Computed values

compound  space group  case  theory  remark  result
Pt₃Au  P6̄m2  -  DFT-PBEsol  -  average DOS within approximately ±0.2 eV of the Fermi level 1.374 states/eV per atom; ⟨vF⟩ 3.478 10⁵ m/s; ħω_p (directional average) 6.349 eV; intraband plasma frequency ωp (E ∥ ab) 7.165 eV; intraband plasma frequency ωp (E ∥ c) 4.272 eV; bulk resistivity × MFP, directional mean 5.948 10⁻¹⁶ Ω m²
HfTi2SnC4  P3m1  -  DFT-PBEsol  -  lowest ω_opt(Γ) (< 0 if imaginary) 72.62 cm⁻¹
LaAg₃AuIn  R3m  -  DFT-r2SCAN  doubtful: the cell and its end members may not have kept one structure  energy relative to the composition-weighted average of LaAg₄In and LaAu₄In in their F4̄3m forms -24.52 meV per atom
La₃Bi₂Te  Immm  -  r²SCAN+SOC  -  average DOS within approximately ±0.2 eV of the Fermi level 0.380 states/eV per atom
CsRb₂KH₄  P4/mmm  biaxially strained by -4.5% in the (001) plane  PET-OMat-S (machine-learned potential)  -  V/N 26 A^3/atom
CaAuCuSi2  I-4m2  -  SCAN  -  calculated band gap Eg 0.0 eV
FeB-type TiSi  -  -  DFT-HSE06  -  lowest ω_opt(Γ) (< 0 if imaginary) 177.2 cm⁻¹
In₄AlP₄Sb  R3m  -  PET-MAD-S 1.6 (machine-learned potential)  -  V/N 26 A^3/atom